{"compound": "S2I2O11", "space_group": "P21/c", "method": "r²SCAN+rVV10", "formation energy [eV per atom]": -0.8}
{"compound": "La0.7Ca0.3Mg2Ni9", "space_group": "R-3m", "system": "random alloy", "method": "r2SCAN meta-GGA", "formation energy [eV per atom]": -0.2}